Computed values

compound & space group & case & method & remark & result & experiment \\
\hline
orthorhombic dichromium boride & - & (0 1 2) face & DFT (r2SCAN) & - & work function 4.4 eV & Cr2B (Fddd): work function 2.46 eV (extrapolated to 0 K from linear high-temperature dependence) \\
Ba$_{8}$Pt$_{5}$ & Amm2, #38 & neutral point defect $\mathrm{V_{Ba}}$, Ba-rich growth conditions & DFT (r2SCAN) & - & formation energy 1.4 eV & - \\
Al$_{2}$TeSe$_{2}$ & Cc, #9 & - & DFT (r2SCAN) & - & net magnetic moment 0.0 μB/atom & - \\
Y$_{2}$Ir$_{2}$Ga & Immm, #71 & - & DFT (r2SCAN) & - & volume 20 Å³/atom & - \\
BaHoAgTe$_{3}$ & Cmcm, #63 & - & DFT (r2SCAN) & - & shear modulus 19 GPa; Young's modulus 49 GPa & - \\
Tb$_{2}$Mg & I4/mmm, #139 & - & r2SCAN+rVV10 & - & shear modulus 22 GPa; Young's modulus 55 GPa & - \\
Ti$_{6}$PtZn & Pm$\bar{3}$, #200 & (1 0 0) face & DFT (r2SCAN) & on the Ti2Zn side of (100), next to Ti & barrier to splitting adsorbed N2 in r2SCAN 0.17 eV; energy of N2's fragments side by side in r2SCAN -4.52 eV & - \\
Ta$_{4}$CoC$_{2}$ & Cmcm, #63 & (1 3 0) face & DFT (r2SCAN) & on (130), O next to Ta, H to Co and Ta & barrier to splitting adsorbed H2O in r2SCAN 0.27 eV; energy of H2O's fragments side by side in r2SCAN -2.54 eV; transition-state energy for splitting H2O in r2SCAN -0.657 eV & - \\